| Compound | Symmetry | Method | Result |
|---|---|---|---|
| YPd2Au4 | I4/mmm, tetragonal | r2SCAN | electric field gradient V_zz at Y 2.76 ×10²¹ V/m²; quadrupole asymmetry parameter for yttrium 0.00; electric field gradient V_zz at Pd -3.14 ×10²¹ V/m²; quadrupole asymmetry parameter for palladium 0.00; abs(C_Q) for Pd 50.2 MHz; highest nuclear quadrupole resonance frequency of palladium 15.1 MHz |
| Sr2YCu2NiO7 | Ima2, orthorhombic | r2SCAN+U | electric field gradient V_zz at Cu -9.76 ×10²¹ V/m²; quadrupole asymmetry parameter for copper 0.03; abs(C_Q) for Cu 51.9 MHz; highest nuclear quadrupole resonance frequency of copper 26.0 MHz; electric field gradient V_zz at Ni 7.85 ×10²¹ V/m²; quadrupole asymmetry parameter for nickel 0.04 |
| Sc2ZrPdCu2Al3 | Amm2, orthorhombic | r2SCAN | electric field gradient V_zz at Cu -2.25 ×10²¹ V/m²; quadrupole asymmetry parameter for copper 0.90; abs(C_Q) for Cu 12.0 MHz; highest nuclear quadrupole resonance frequency of copper 6.74 MHz |
| TiNbIn2 | P4/mmm, tetragonal | r2SCAN | electric field gradient V_zz at Ti 3.85 ×10²¹ V/m²; quadrupole asymmetry parameter for titanium 0.00; abs(C_Q) for Ti 23.0 MHz; highest nuclear quadrupole resonance frequency of titanium 4.93 MHz; electric field gradient V_zz at Nb 5.13 ×10²¹ V/m²; quadrupole asymmetry parameter for niobium 0.00 |